Computed values

Within HISS, TiAu4 (I4/m) is found to have an electronic DOS in a window of about ±0.4 eV centered on the Fermi energy of 0.425 states/eV per atom.
Within r²SCAN+SOC, Nb3W (Pm-3n) is found to have an electronic DOS in a window of about ±0.4 eV centered on the Fermi energy of 1.131 states/eV per atom.
MoPb2 (I4/mcm) was studied in r²SCAN, where its electronic DOS in a window of about ±0.4 eV centered on the Fermi energy equals 0.556 states/eV per atom and its maximum zone-centre vibrational frequency of the computational cell equals 183.4 1/cm.
Cd3Sn3BiAs2Sb3 (Cm) was studied in r²SCAN, where its electronic DOS in a window of about ±0.4 eV centered on the Fermi energy equals 0.136 states/eV per atom, its maximum zone-centre vibrational frequency of the computational cell equals 220.2 1/cm and its energy of mixing ΔE_mix (reference states: CdSnAsSb and CdSnBiSb, both in space group R3m) equals -1.788 meV/atom.